Computed values

formula & system & theory & remark & harmonic wavenumber of the band's lowest mode [cm-1] & harmonic wavenumber of the band's highest mode [cm-1] \\
\hline
bare Ru(0001) & band of the C-O stretch of CO bonded to Ru (mixed with the C-O stretch of CO bonded to W; 2 modes per cell) at the reacting site after the step W(CO)5* → W(CO)4* + CO* (earlier: W(CO)6 dissociates at its bond to CO), 1.0 nm² cell & r2SCAN+rVV10 & such values missed their lab check in r2SCAN+rVV10; the product may have lower forms & 2004 & 2016 \\